Computed values

the Pt(CH2CHCH2)2/NH3 thermal ALD process for Pt on Pt(111) (doses: 10 Pa for 2 s then 100 Pa for 10 s, with 5 s purges) was studied in a mean-field microkinetic model on r2SCAN+rVV10//rev-vdW-DF2 (worse than guessing on published processes) (remark: this model missed its lab check; the precursor already loosens a ligand as it lands; the model has no sink for the precursor's carbon, so any that stays limits growth; no growth of Pt, with solid C favoured; that may be false, as this functional puts deposition too far uphill; a gap in growth may be false, as a full layer can jam in the model), where its net Pt growth per cycle (300 °C) equals 0.0051 atoms/nm².
Within a mean-field microkinetic model on r2SCAN+rVV10//rev-vdW-DF2 (worse than guessing on published processes), thermal ALD of PtSi on Si-terminated PtSi(011) (axes b < a < c) from Pt(MeCp)(CH3)3, then SiH3Cl (doses: 10 Pa for 2 s then 100 Pa for 10 s, with 5 s purges) (remark: this model missed its lab check; growth from the precursor alone may be false; the model has no sink for the precursor's carbon, so any that stays limits growth; saturation is unsure, as dense layers rebuild the surface; no growth of PtSi; that may be false, as this functional puts deposition too far uphill) is found to have a net Pt growth per cycle (100 °C) of 0.00 atoms/nm², a net Si growth per cycle (100 °C) of 0.00 atoms/nm², a net Pt growth per cycle (200 °C) of 0.00 atoms/nm² and a net Si growth per cycle (200 °C) of 0.00 atoms/nm².